First-principles data

1. ScMg2Sb (space group P4/mmm): OFR2 average volume per atom 21.2 A^3/atom
2. NaBaSb (space group P4/nmm): PBEsol average volume per atom 34.4 A^3/atom
3. ordered Cd2Sn0.5Ge0.5O4 (space group C2/m, no. 12): HSE12 average volume per atom 13.2 A^3/atom
4. Ba2AuIn3 (space group Cm, no. 8): LDA average volume per atom 28.5 A^3/atom